Calculated properties

## TiSi [Pnma], randomly placed interstitial C atoms, 6.2 per 100 lattice sites, atoms at rest, averaged over directions
LDA + Kubo-Greenwood on PBEsol geometries results
remark: not checked against measurements; may be somewhat high, as the method gives the perfect crystal a resistivity too; the host has few or slow carriers, so it may be off severalfold; the interstitials may not be on their most stable site
ρ_res: 130 micro-ohm cm
ratio of residual resistivity ρ_0 to defect content: 21 μΩ cm per % of sites

## interstitial H in amorphous SnO2, 156-atom sample no. 3
HSE06 + transition-state theory with r2SCAN prefactors results
remark: a learned potential made the glass; the activation energy is too high, to judge by measurements on In-Ga-Zn oxides
activation energy of the defect's diffusivity at charge +1, 100 to 400 °C: 1.10 eV
log10 of the Arrhenius prefactor of the diffusivity in cm²/s for charge +1 between 100 and 400 °C: -2.5

## amorphous Si2N2O with 1.7 NH2, 3.4 OH and 3.4 NH per nm², etch step (*O)SiF3 + HCl(g) → *OH + SiClF3(g) (HCl breaking the last Si-O back bond; once the site has reacted with 2 HF; the site also has a dative bond to *NH2), at the Si that starts bonded to F at 1.64, F at 1.64, F at 1.67, N at 1.75 and O at 1.77 Å, whose 1.77 Å bond breaks, 1.18 nm² cell
r2SCAN+rVV10 results
remark: its edge-sharing tetrahedra may be unusually reactive; one patch of a glass that a learned potential made; one site of one small amorphous model; the reference surface relaxed to a lower form; the surface is metastable, as it has a lower form
zero-point energy correction to the reaction energy from separated reactants to separated products: 0.06 eV

## Cl–Si(100)(2×1) with one Si–Cl bond per dimer atom, Si atom (in SiH2; bonded to 2 H, and to Cl and Si of the surface) of reacted SiH2 (turned into ClH2Si (with Cl from the slab, on Si)), coverage 0.85 per nm²
PBEsol ΔSCF on r2SCAN+rVV10 geometries results
remark: its lab check passed, but had no case like this; other products may be lower
Si 2p3/2 BE (vs. E_vac of the adsorbate-free surface, one-point calibration to experiment): 106.09 eV
XPS chemical shift of Si 2p3/2 from the substrate component: 1.08 eV

## transfer of one chlorine atom from Al(CH3)2Cl* to the surface, leaving Al(CH3)2*, on Al/Ni-terminated NiAl(110) at an initial coverage of 12.8 Al* per nm², 0.94 nm² cell
rev-vdW-DF2 results
remark: this method missed its lab check on clean surfaces' barriers; an adsorbed state may be short-lived; the surface itself rearranges; further bonds break past the saddle
activation energy of the reverse reaction from the separately adsorbed products: 0.12 eV

## α-Al2O3 [R-3c], C on O's site next to Ca on Al's site, charge -1, spin 1, about C1 symmetry, nucleus: O with 3 Al at 1.81 to 1.98 Å and 1 Ca at 2.27 Å, 2.71 Å from the atom with the most spin
DFT-HSE06 results
net p-electron spin within the atom's projector augmented-wave sphere: 0.038 electrons

## silicon vacancy (V_Si) in the vicinity of the Si(001)-Si3N4 interface, 3.8 Å into the Si from interface 1, at a site bonded to 4 Si
DFT-r2SCAN results
remark: one site in one model; the defect moves or rebonds away from this site; includes a wider rearrangement of the stack; the carrier is trapped on other atoms nearby; not converged with the cell's size; the same calculation in HSE06 missed its lab check
U_eff (q = +1): -0.03 eV

## Si-O bond breaking by HF(aq) in SiO2 modeled as a Si(OH)2F-OSi(OH)3 cluster, no further explicit waters, etchant at 1 mol/L, associative path
r2SCAN-D4/SMD//B3LYP-D4 results
remark: this method missed its lab check; the change with temperature is unreliable
log10 of the pseudo-first-order Eyring rate constant per bond in s⁻¹ at 80 °C and 1 mol/L etchant: -0.5

## non-crystalline In–Ga–Zn oxide with [In]:[Ga]:[Zn] = 1:3:2, Ga atom (with a share of the trapped electrons; neighbours O at 1.82, 1.86 and 2.05 Å; nearest metal In at 2.57 Å; 2.34 Å from the defect) at interstitial H (charge -1; as a hydroxyl; nearest metals Ga at 2.3 Å, Zn at 2.4 Å, Zn at 2.7 Å, In at 2.8 Å and Ga at 2.8 Å)
r2SCAN ΔSCF results
remark: not checked against measurements; a learned potential made the glass; metals trap two of the electrons, and in HSE06 such forms are almost never as stable as charge +1; includes a lasting rearrangement of the glass; without the cell's charged background, about 0.2 eV higher per unit of positive charge
Ga 2p BE shift vs. mean Ga BE of the defect-free film: -0.21 eV

## titanium boride (TiB2) [P6/mmm, no. 191], In substitutional on B
optB86b-vdW on r2SCAN geometries results
remark: not checked against measurements; may not be converged with the cell's size
dissolution energy of In with elemental bulk In and B as reference states: 8.57 eV

## amorphous Ga-Zn mixed oxide with a molar Ga-to-Zn ratio of 2:1, O atom (neighbours Ga at 1.86 Å (which has 4 O), Ga at 1.87 Å (4 O), Ga at 1.89 Å (5 O)), defect-free, quenched sample 5, 1 eV broadening, energy scale calibrated to ZnO's measured peak
r2SCAN with a full core hole results
remark: such values missed their lab check; a learned potential made the glass
E_onset (O K-edge, σ = 0.25 Mb): 533.36 eV
center of mass of the O K-edge XAS spectrum between 528 and 548 eV: 539.08 eV
O K-edge XAS peak position (1st of 2 peaks): 534.8 eV
O K-edge XAS peak position (peak 2 of 2): 537.6 eV

## hexagonal MoSi2(10-11), Si-terminated, with one Si at 2.7 Å depth replaced by Sn
rev-vdW-DF2 results
height of the tin atom over the uppermost atoms of the pristine surface: -2.65 angstrom
off-center displacement of Sn: 0.09 angstrom
Sn–Mo NN distance: 2.63 angstrom
Sn–Si NN distance: 2.70 angstrom
Bader net atomic charge Q(Sn): 0.14 e
max. host atom displacement: 0.32 angstrom

## tetragonal SrTiO3 [I4/mcm], Ir on Ti's site, net spin 1 μB at charge 0 and 0 μB at charge -1
DFT-HSE06 results
remark: depends on the cell's size; may include a distortion of the host itself
acceptor level (0/-1) above E_v: 1.88 eV
acceptor level (0/-1) below E_c: 1.48 eV

## Mg on the Hf sublattice at the 180° domain boundary on (100) in polar orthorhombic HfO2 (Pca2_1, No. 29), with the tetragonal pattern kept and the polar layers in register, charge -2, defect at (0, 0, 0) of the non-polar parent's cell, one defect per 51 Å² of wall
r2SCAN on r2SCAN+rVV10 geometries results
remark: not checked against measurements; the fixed cell favours places midway through a step; uncorrected for its images' field, which can attract the wall
trapping energy of the defect at the domain wall, positive if attractive: 0.014 eV

## CuAl2 [I4/mcm], Ru-N pair (Ru on Cu's site and interstitial N), θ phase structure, 96-site supercell
DFT-r2SCAN results
d(Ru–N) in the lowest-energy structure found: 3.84 angstrom

## amorphous In-Zn mixed oxide with a molar In-to-Zn ratio of 1:1, O atom (bonded to 1 In and 3 Zn; 3.55 Å from the defect) at interstitial H (charge +1; as a hydroxyl; nearest metals Zn at 2.5 Å, Zn at 2.5 Å, Zn at 2.5 Å, In at 2.7 Å and In at 2.8 Å)
DFT-r2SCAN results
remark: not checked against measurements; a learned potential made the glass; includes a lasting rearrangement of the glass; without the cell's charged background, about 0.2 eV higher per unit of positive charge; with the core hole its sign may differ
initial-state contribution to the O 1s binding energy shift from the average over O atoms in the defect-free film: 0.02 eV
O 1s binding energy shift in the initial-state approximation, relative to the same atom without the defect: 0.31 eV